Crystal	Space group	Functional	net magnetization [μB per atom]
monoclinic KCu₂H₃S₂O₁₀	C2/m, monoclinic	r2SCAN meta-GGA	0.00
triclinic RbMnSeCl₆	P1, triclinic	r2SCAN+U+rVV10	0.44